Simulation summary

Q: What does HSE06 give for MgRaPH (P3m1) (using the RaMgAsH cell parameters)?
A: The lowest zone-centre optic mode frequency (negative when imaginary) is 106.3 1/cm.

Task: estimate the r2SCAN result for CsRbPdH4 (Pmmm).
Answer: lowest zone-centre optic mode frequency (negative when imaginary) 47.34 1/cm

Task: estimate the MACE-MPA-0 (machine-learned potential) result for Al3Ti6C2N (Cm) (under biaxial strain of -2.4% in the (010) plane).
Answer: lowest zone-centre optic mode frequency (negative when imaginary) 157.4 1/cm

Task: estimate the PET-OMAD-S (machine-learned potential) result for Mo7Nb (Cmmm).
Answer: lowest zone-centre optic mode frequency (negative when imaginary) 158.0 1/cm

Task: estimate the PBEsol result for AlGaB3N5 (R3m).
Answer: lowest zone-centre optic mode frequency (negative when imaginary) 124.4 1/cm, direction-averaged optical dielectric constant 5.090, zero-frequency electronic refractive index (directional average) 2.256 and optical anisotropy Δn (n_e − n_o) 0.018

Task: estimate the PBEsol result for Rh2Y2Mg (Immm).
Answer: lowest zone-centre optic mode frequency (negative when imaginary) 105.7 1/cm

Task: estimate the r2SCAN result for thortveitite-type Sc2Ge2O7 (C2/m) (+1.5% biaxial strain in the (100) plane).
Answer: lowest zone-centre optic mode frequency (negative when imaginary) -25.48 1/cm

Q: What does HSE06 give for Mo4CoNb (Cmm2)?
A: The lowest zone-centre optic mode frequency (negative when imaginary) is -47.41 1/cm.

Task: estimate the r²SCAN+D3(BJ)-ATM result for SrSc2S4 (I422).
Answer: lowest zone-centre optic mode frequency (negative when imaginary) 51.72 1/cm, direction-averaged optical dielectric constant 5.076, zero-frequency electronic refractive index (directional average) 2.253 and optical anisotropy Δn (n_e − n_o) 0.215

Q: What does LDA give for scandium monogermanide (ScGe) (Cmcm) (under biaxial strain of +1.6% in the (001) plane)?
A: The lowest zone-centre optic mode frequency (negative when imaginary) is 110.7 1/cm.

Task: estimate the PET-OMAD-S (machine-learned potential) result for Al3Ru5 (P-6m2).
Answer: lowest zone-centre optic mode frequency (negative when imaginary) 53.87 1/cm

Task: estimate the PBEsol result for MnFe2Al (Fm-3m) (on the lattice of MnFe2Ga).
Answer: lowest zone-centre optic mode frequency (negative when imaginary) 244.5 1/cm

Task: estimate the HSE06 result for caesium bromide (CsBr) (P63/mmc) (using the CsI cell parameters).
Answer: lowest zone-centre optic mode frequency (negative when imaginary) 15.60 1/cm

Task: estimate the r2SCAN result for Ca3LaFe4C4 (I4mm) (-0.5% biaxial strain in the (100) plane).
Answer: lowest zone-centre optic mode frequency (negative when imaginary) 87.60 1/cm

Q: What does r2SCAN give for GaNaBr3 (C2/m)?
A: The lowest zone-centre optic mode frequency (negative when imaginary) is 14.40 1/cm, the direction-averaged optical dielectric constant is 2.865 and the zero-frequency electronic refractive index (directional average) is 1.692.

Q: What does r2SCAN give for MnP-type palladium monosilicide (under biaxial strain of -2.4% in the (100) plane)?
A: The lowest zone-centre optic mode frequency (negative when imaginary) is 90.42 1/cm.